DFT results

formula, case, functional, conduction-band effective mass [m0]
PtS2, isolated sheet, r²SCAN, 0.39